LAK on r²SCAN geometries predicts that 3C-SiC (F-43m) with B on 6.25% of the C sites (3.0×10²¹ cm⁻³) (periodic array of neutral dopants, at the undoped r2SCAN lattice, no spin-orbit coupling) (remark: not checked against measurements) has a penetration of the Fermi level into the valence band of the impurity-free host with as many holes in a uniform negative background of 0.265 eV. DFT (LDA) gives tetragonal (P42/nmc) Hf0.5Zr0.5O2 with Ga on 6.25% of the cation sites and compensating vacancies on 1.56% of the O sites (clamped to the polar phase's (111) plane at -3% biaxial strain, in its own lowest orientation, one quasi-random Hf15Zr15Ga2O63 cell) (remark: not checked against measurements; the tetragonal cell is distorted, and is tetragonal only on average) a shortest pseudocubic lattice parameter of 5.026 Å, a length of the middle pseudocubic axis of 5.039 Å and a largest of the three pseudocubic cell lengths of 5.183 Å. HSE06-D3(BJ)//r²SCAN+rVV10 predicts that the ligand transfer F* + TiCl4 → Cl* + TiFCl3, which hands Cl to a top Zn atom (originally bonded to 5 F) on (110) surface of ZnF₂ (periodic surface cell, 1.65 nm² in area) (remark: r2SCAN+rVV10 missed its lab check on barriers; a lower path may exist; the saddle may be that of another motion) has an Ea (relative to an intermediate) of 1.31 eV, a saddle-point energy relative to the separated reactants of -0.67 eV, a reverse barrier height referenced to an intermediate of 1.00 eV and an overall energy barrier, desorption included (largest energy rise from any state to any later state) of 1.58 eV. HSE06 on r²SCAN geometries gives a Zn atom (bonded to 4 O at 1.92 to 2.10 Å) in InGaZnO₄ with an amorphous structure (pristine, quenched model 8) (remark: such values missed their lab check; a learned potential made the glass) a nuclear quadrupole coupling constant C_Q of ⁶⁷Zn of 28.7 MHz.